Al on Zn's site next to a vacancy of In in InGaZnO4 (P2/m) (Ga and Zn ordered in rows, charge -1, spin 1/2, on the In site with 6 O at a mean 2.19 Å, about Cs symmetry, nucleus: In with 6 O at 2.11 to 2.29 Å, 3.97 Å from the atom with the most spin, mean of 2 alike) was studied in PBEsol on HSE06 geometries, where its e²Qq/h of ¹¹⁵In equals -131 MHz and its net spin within the atom's Voronoi cell equals 0.000 electrons.
Within DD-r2SCAN, interstitial Cu in alpha-quartz SiO2 (P3221) (net spin 0 μB at charge +1 and 1 μB at charge 0) (remark: one charge is never the lowest (negative U); such values missed their lab check) is found to have an E_opt (vertical), electron photoionization to the conduction band from charge 0 of 5.31 eV and a photon energy of vertical emission on hole capture at charge 0, if radiative of 5.27 eV.
TiCl4 on chlorinated monoclinic HfO2(-111) with 2.3 terminal and 6.9 bridging Cl per nm² (molecular adsorption, coverage 0.76 nm⁻²) was studied in r2SCAN+rVV10, where its Q_Bader(adsorbate), net equals 0.01 e and its vacuum-level change caused by the adsorbate equals -0.06 eV.